MnAg$_{2}$SnTe$_{4}$ [I$\bar{4}$2m] by r2SCAN -> atomic volume 33 Å3/atom